Computed values

1. gaseous ZrO2, name: zirconium dioxide: ωB97M-V//ωB97X-D3(BJ) Zr 5s AO contribution to the excess-electron MO (optimized anion) 63 %, Zr 4d AO contribution to the excess-electron MO (optimized anion) 10 %, fraction of the excess-electron orbital not spanned by the occupied free-atom shells at the anion equilibrium geometry 24 %, r.m.s. radius of the attached electron's orbital in the geometry-optimised anion 2.3 angstrom
2. gaseous ZrF(OH), name: fluoro(hydroxo)zirconium: ωB97M-V//ωB97X-D3(BJ) Zr 5s AO contribution to the excess-electron MO (optimized anion) 73 %, Zr 4d AO contribution to the excess-electron MO (optimized anion) 20 %, fraction of the excess-electron orbital not spanned by the occupied free-atom shells at the anion equilibrium geometry 7 %, r.m.s. radius of the attached electron's orbital in the geometry-optimised anion 2.6 angstrom
3. gaseous Zr(OtBu)2, name: bis(tert-butoxo)zirconium: ωB97M-V//ωB97X-D3(BJ) Zr 5s AO contribution to the excess-electron MO (optimized anion) 67 %, Zr 4d AO contribution to the excess-electron MO (optimized anion) 26 %, fraction of the excess-electron orbital not spanned by the occupied free-atom shells at the anion equilibrium geometry 5 %, r.m.s. radius of the attached electron's orbital in the geometry-optimised anion 2.6 angstrom
4. gaseous Zr(OH)2, name: dihydroxozirconium: ωB97M-V//ωB97X-D3(BJ) Zr 5s AO contribution to the excess-electron MO (optimized anion) 71 %, Zr 4d AO contribution to the excess-electron MO (optimized anion) 20 %, fraction of the excess-electron orbital not spanned by the occupied free-atom shells at the anion equilibrium geometry 9 %, r.m.s. radius of the attached electron's orbital in the geometry-optimised anion 2.7 angstrom
5. gaseous ZrMe2, name: dimethylzirconium: ωB97M-V//ωB97X-D3(BJ) Zr 5s AO contribution to the excess-electron MO (optimized anion) 57 %, Zr 4d AO contribution to the excess-electron MO (optimized anion) 28 %, fraction of the excess-electron orbital not spanned by the occupied free-atom shells at the anion equilibrium geometry 12 %, r.m.s. radius of the attached electron's orbital in the geometry-optimised anion 2.6 angstrom
6. gaseous ZrFCl, name: chlorofluorozirconium: ωB97M-V//ωB97X-D3(BJ) (remark: a ground state's spin is unsure) Zr 5s AO contribution to the excess-electron MO (optimized anion) 70 %, Zr 4d AO contribution to the excess-electron MO (optimized anion) 26 %, r.m.s. radius of the attached electron's orbital in the geometry-optimised anion 2.3 angstrom
7. gaseous ZrF(OH)2, name: fluorodihydroxozirconium: ωB97M-V//ωB97X-D3(BJ) Zr 5s AO contribution to the excess-electron MO (optimized anion) 49 %, Zr 4d AO contribution to the excess-electron MO (optimized anion) 42 %, fraction of the excess-electron orbital not spanned by the occupied free-atom shells at the anion equilibrium geometry 6 %, r.m.s. radius of the attached electron's orbital in the geometry-optimised anion 2.3 angstrom